compound & space group & case & functional & remark & defect–dislocation interaction energy, attraction counted as positive, Fermi energy 0.09 eV above the valence band edge [eV] & defect–dislocation interaction energy, attraction counted as positive, Fermi energy 0.97 eV above the valence band edge [eV] \\
\hline
Si & Fd-3m & Si vacancy at the 90° Shockley partial, Burgers vector 1/6⟨112⟩, line along ⟨110⟩, glide plane (111), core structure: glide set, with the double-period reconstruction, one defect per 15.4 Å of line & HSE06 on r²SCAN geometries & the same calculation in r2SCAN missed its lab check & 2.10 & 1.93 \\